| compound | symmetry | system | functional | remark | harmonic frequency ω [cm-1] | harmonic wavenumber ν̃ after ¹¹B → ¹⁰B isotope substitution of the defect boron atom [cm-1] |
|---|---|---|---|---|---|---|
| wurtzite AlN | P63mc | B on Al's site next to a vacancy of N, charge +1, Cs symmetry, local vibrational mode: the 2nd highest of 2 | r²SCAN | may lie within the host's longitudinal optical band | 947 | 974 |